[DFT (PBE)] PdTeSe(010) surface (#12), 5.9 Å film: work function = 5.01 eV
[DFT-LDA] Te(001) surface (#221), 6.4 Å film: work function = 4.94 eV; vs experiment: Te (phase not stated): work function = 4.95 eV (listed as electronic, not thermal, work function)
[r2SCAN+rVV10] ZrWN2(11-20) surface (#187), 7.3 Å film: work function = 2.82 eV
[DFT (PBE)] hcp Rh (P63/mmc), (11-20) surface, 5.5 Å film: work function = 4.66 eV; vs experiment: Rh (phase not stated): work function = 4.8 eV (polycrystal, from Richardson plot, thermionic emission)